The (010) surface plane of Ge2Sb2SeTe4 (#8) (d_slab = 11.8 Å) was studied in DFT-LDA, where its ionization energy equals 4.76 eV. The (10-10) surface plane of Cu2RhMg3 (#164) (d_slab = 11.4 Å) was studied in BEEF-vdW (remark: doubtful), where its DOS within ~0.2 eV of EF equals 0.383 states/eV per atom. Within DFT (r2SCAN), an isolated sheet of SnHfS4 is found to have an E_vac − E_CBM of 5.65 eV. Within PBE0, N substituting for O in Rb3WO3F3 (R3) (1 in 9) is found to have a calculated energy gap between occupied and unoccupied states of 2.898 eV and a net spin magnetisation per cell of 1 μB. The (110) surface of AgAsO3 (C2/m) (16.3 Å film) was studied in hybrid DFT (HSE06), where its calculated band-gap energy equals 2.17 eV. Within WC, Zr substituting for Y in YAuSi (P63mc) (1 in 8) is found to have a DOS within ~0.4 eV of EF of 0.465 states/eV per atom. The (010) surface plane of SnGe3Se3Te (#8) (d_slab = 6.1 Å) was studied in DFT (r2SCAN), where its calculated minimum direct band gap equals 1.110 eV. Within DFT (PBEsol), neutral carbon at an interstitial site in Pt8LaBaB2 (#191) (supercell of 36 atoms) is found to have a DOS within ~0.4 eV of EF of 0.390 states/eV per atom. RhRu4Ti5 (#123) was studied in hybrid DFT (HSE06), where its DOS within ~0.2 eV of EF equals 0.295 states/eV per atom. Fe4CoNi15 (P4/mmm) was studied in DFT (PBEsol), where its DOS within ~0.4 eV of EF equals 0.982 states/eV per atom, its spin polarization ratio near the Fermi energy equals -64.66 % and its max. atomic spin moment ms equals 2.878 μB. Within MACE-MPA-0 (machine-learned potential), Co4TaTi5 (#123) is found to have a polycrystalline shear modulus in the Voigt-Reuss-Hill approximation of 39.31 GPa, an aggregate Young's modulus Y (VRH) of 109.0 GPa, a stiffness matrix element C11 of 209.4 GPa, a stiffness matrix element C12 of 138.3 GPa, a stiffness matrix element C13 of 142.8 GPa and a stiffness matrix element C33 of 183.5 GPa. B8 AlP was studied in DFT (r2SCAN), where its volume per atom equals 15.9 Å3/atom. A neutral missing germanium atom (3-fold site) in Zr3Ni2Ge4 (#12) (27-atom supercell, elemental reference states) was studied in SevenNet-0 (machine-learned potential), where its formation energy E_f equals 2.15 eV. Sodium substituting for titanium in Pd2Ti (#139) (1/9 substitution) was studied in DFT (r2SCAN), where its ΔE_sub equals 2.72 eV. The (101) surface plane of Ru3NbGe2 (#123) (d_slab = 8.6 Å) was studied in PET-OMAD-S (machine-learned potential), where its surface energy equals 2.09 J/m². Cadmium substituting for zinc in a sheet of ZnPS3 (1/6 substitution) was studied in DFT-LDA, where its E_vac − E_CBM equals 3.93 eV. CrRu5Si4 (P4/mmm) was studied in PET-OMat-S (machine-learned potential) (remark: not the ground state), where its polycrystalline shear modulus in the Voigt-Reuss-Hill approximation equals 116.6 GPa, its aggregate Young's modulus Y (VRH) equals 300.6 GPa, its stiffness matrix element C11 equals 431.3 GPa, its stiffness matrix element C12 equals 112.3 GPa, its stiffness matrix element C13 equals 154.4 GPa and its stiffness matrix element C33 equals 432.9 GPa. Al4Ga3InN2P6 (#8) was studied in DFT (r2SCAN), where its crystal density equals 3.573 g/cm^3, its mean nearest-neighbor separation equals 2.240 Å, its unit-cell edge length a equals 25.50 Å, its lattice constant b equals 3.735 Å, its cell length c equals 6.516 Å and its β (conventional cell) equals 104.7 deg. The (001) surface plane of NaCl-type YS (d_slab = 10.9 Å) was studied in DFT (PBEsol), where its DOS within ~0.2 eV of EF equals 0.488 states/eV per atom. CuPt2W (#123) was studied in EAM (force field), where its softest optical mode frequency at q = 0 (negative if unstable) equals 70.39 cm-1. Within HISS, TbAgTe2 (P-421m) (remark: not the ground state) is found to have a total magnetic moment per atom of 1.50 Bohr magnetons per atom. Within optB88-vdW, the (100) surface plane of AgAuPdCa (#119) (d_slab = 8.3 Å) is found to have a DOS within ~0.2 eV of EF of 0.418 states/eV per atom. Within DFT (PBEsol), the (100) surface plane of Ag5MgCa (#119) (d_slab = 3.5 Å) is found to have a surface energy of 1.10 J/m². NbV3O10 (Pm) was studied in DSH, where its calculated band-gap energy equals 4.23 eV. Within DFT (PBEsol), PtBa2As2 (#12) is found to have a volume per atom of 27.9 Å3/atom. Within DFT (PBEsol), the (100) surface plane of InNa5S4 (#11) (d_slab = 13.4 Å) is found to have an E_vac − E_CBM of 2.45 eV. GaInSc4N6 (#25) was studied in rSCAN, where its calculated largest eigenvalue gap in the neighborhood of the Fermi level equals 1.145 eV and its calculated energy gap between occupied and unoccupied states equals 1.145 eV. Within DFT (r2SCAN), gallium substituting for tin in Sn2Ag4Se5 (#12) (1/6 substitution) is found to have a unit-cell edge length a of 7.212 Å, a lattice constant b of 4.165 Å, a cell length c of 18.39 Å, a doped-site bond distance d_avg, averaged over the 6 nearest neighbours of 2.719 Å and a volume change per atom of -1.513 %. The (110) surface plane of PdK2F4 (#12) (d_slab = 15.0 Å) was studied in DFT-LDA, where its surface energy equals 0.45 J/m². Manganese substituting for copper in SnCu4Sr (#216) (1/16 substitution) was studied in DFT-LDA (remark: doubtful: the moment doesn't fit the electron count, so bands are partly filled on this k-mesh), where its calculated energy gap between occupied and unoccupied states equals 0.000 eV. Scandium substituting for tantalum in RhVTa2 (#131) (1/16 substitution) was studied in optB88-vdW, where its DOS within ~0.4 eV of EF equals 0.876 states/eV per atom. The (10-10) surface of Y3PdIn2Al3 (P-62m) (12.3 Å film) was studied in hybrid DFT (HSE06) (remark: doubtful: it includes the strain energy of another functional's geometry), where its surface energy equals 1.25 J/m².